{"formula": "CaLa₂ThN₄", "sg": "I4/mmm", "xc": "DFT-r2SCAN", "theoretical widest gap in the density of states around EF [eV]": 0.509, "theoretical gap between the highest occupied and lowest unoccupied levels [eV]": 0.509}
{"formula": "Zr₆CuBi₂", "sg": "P31m", "case": "arsenic-for-bismuth substitution, 1 in 6", "xc": "DFT-HSE06", "D(E) averaged from about 0.4 eV below to about 0.4 eV above EF [states/eV per atom]": 0.588}
{"formula": "Sn₅Ge₇", "sg": "P3", "case": "phosphorus-for-germanium substitution (next to 1 Ge and 3 Sn), 1 in 21", "xc": "SCAN", "remark": "doubtful: it includes the strain energy of another functional's geometry", "substitution energy [eV]": 0.14}
{"formula": "CaAg₂AlS₄", "sg": "I4̄2m", "xc": "SCAN", "D(E) averaged from about 0.4 eV below to about 0.4 eV above EF [states/eV per atom]": 0.252}